DFT results

Calculations on the transition state in the aqueous cleavage of the Sn-O bond of Sn(CH3)(OH)2-OSn(OH)2CH3 (a cluster model of a tin-oxo resist) by water (helped by NH3) (3 further explicit waters, etchant at 1 mol/L, hydrolysis; at this point: Sn-O breaks) with B3LYP-D4/C-PCM yield a d(Sn–O) for the bond to the leaving group of 2.698 Å and an imaginary-mode frequency νi (magnitude) of 74 1/cm.

Calculations on the fourth transition state in the aqueous cleavage of the Sn-O bond of Sn(CH3)(OH)2-OSn(OH)2CH3 (a cluster model of a tin-oxo resist) by HF2⁻ with NH4⁺ (3 further explicit waters, etchant at 1 mol/L, its parts already together, a path on which the metal first binds the new group; at this point: Sn-O breaks) with B3LYP-D4/C-PCM yield a d(Sn–O) for the bond to the leaving group of 2.838 Å and an imaginary-mode frequency νi (magnitude) of 93 1/cm.

With B3LYP-D4/C-PCM, we obtain for the first transition state in the aqueous cleavage of the Sn-O bond of Sn(CH3)(OH)2-OSn(OH)2CH3 (a cluster model of a tin-oxo resist) by HO2⁻ (keeping its O-O bond) (3 further explicit waters, etchant at 1 mol/L, a path on which the metal first binds the new group; at this point: Sn-O forms and 2 H transfers) a d(Sn–O) for the bond to the leaving group of 2.156 Å, an imaginary-mode frequency νi (magnitude) of 825 1/cm, a tin–oxygen separation along the forming bond of 2.410 Å and an attack angle relative to the bond to the leaving group of 84 °.

Calculations on INT1 for aqueous H2O2-mediated Sn–O cleavage in Sn(OH)2F–OSn(OH)3 (SnO2 cluster model), with the O–O bond of H2O2 unbroken (3 further explicit waters, etchant at 1 mol/L, a path on which the metal first binds the new group; at this point: with the bond whole and a new group other than water on the metal) with B3LYP-D4/C-PCM yield a d(Sn–O) for the bond to the leaving group of 2.144 Å.

Calculations on the second reaction intermediate of aqueous-phase cleavage of Sn(OH)-OSnOH, a SnO cluster model, at the Sn-O bond by H2O2 with its O-O bond preserved (3 further explicit waters, etchant at 1 mol/L, a path on which the metal first binds the new group; at this point: with the bond whole and a new group other than water on the metal) with B3LYP-D4/C-PCM yield a d(Sn–O) for the bond to the leaving group of 2.167 Å.